Compound; Case; Method; Remark; Result
the aqueous oxidation of the Ge-Ge bond of Ge(GeH3)2(OH)-GeH3 (a cluster model of germanium) by H2O2 with HF; 3 further explicit waters, etchant at 1 mol/L, its parts already together, multistep oxidation; r²SCAN-D4/SMD//B3LYP-D4; "this method missed its lab check; no saddle was found, so a constrained structure stands in for it"; ΔG_TS1 referenced to the separate reactants (Ge–O bond making and H transfer, T = 25 °C) 56.3 kJ mol⁻¹
orthorhombic Hf0.5Zr0.5O2 slab between the (111) surfaces of two TiN electrodes, with a further 5.6 O atoms per square nanometre; "Hf atom (bonded to 1 N at 2.01 Å and 6 O at 2.10 to 2.38 Å; bonded to the added N; 2.9 Å into the orthorhombic Hf0.5Zr0.5O2 from the electrode's outer plane that the polarization points towards) at N on O's site (4.0 Å into the orthorhombic Hf0.5Zr0.5O2 from the electrode's outer plane that the polarization points towards) in a stack"; r2SCAN; "one small model of the interface; the oxide has a head-to-head domain wall"; "ground-state Bader charge of Hf 2.62 e; increase in electron population on the core-hole atom from states within about 1 eV of the Fermi energy 0.57"